CuH10C10P2O2I (C2), electrons by r2SCAN + SOC -> thermopower at 900 K for a doping level of 1e+18 cm⁻³ -749 μV K⁻¹, thermopower at 900 K for a doping level of 1e+19 cm⁻³ -551 μV K⁻¹, thermopower at 900 K for a doping level of 1e+20 cm⁻³ -352 μV K⁻¹, thermopower at 900 K for a doping level of 1e+21 cm⁻³ -152 μV K⁻¹
intermetallic TiNi₂Cu (Pmmn) by r2SCAN -> intrinsic resistivity at 300 K 14.0 μΩ-cm
Ga₂Mg₂S₄Se (P-3m1) by r2SCAN+rVV10 -> highest phonon frequency ω_max 463 cm-1, phonon band centre 221 cm-1, Debye temperature Θ_D based on the mean phonon frequency ⟨ω⟩ 425 K, largest gap in the vibrational density of states (VDOS) 45 cm-1, zero-point energy 41.2 meV atom⁻¹, mass-specific isochoric heat capacity at 298 K 0.509 J/(g K)
dicesium chromate (Pnma) by r2SCAN -> single-axis rms displacement u_rms (Cs, 298 K) 0.148 Å, single-axis rms displacement u_rms (Cr, 298 K) 0.121 Å, single-axis rms displacement u_rms (O, 298 K) 0.168 Å
CaY2SnO6 (R3) by r2SCAN -> refractive index n_⊥ for polarisation normal to c 1.955, refractive index n_c (E ∥ c) 1.904
BiMoO₈PRb₂ (Ibca) by r2SCAN (remark: without LO-TO splitting) -> highest phonon wavenumber at q = 0 (without LO–TO splitting) 1117 cm-1
CoMnO₆Te (P4₂nm), for T = 600 K by r2SCAN+U -> median mean free path of heat carriers 33 nm, median speed of heat-carrying phonons 3.9 km/s, median phonon lifetime (heat-carrying modes) 7.7 ps
S₂Sb₂Se (R-3m), conduction electrons by HSE06 + SOC -> thermopower at 300 K for a doping level of 1e+18 cm⁻³ -362 μV K⁻¹, thermopower at 300 K for a doping level of 1e+19 cm⁻³ -181 μV K⁻¹, thermopower at 300 K for a doping level of 1e+20 cm⁻³ -51 μV K⁻¹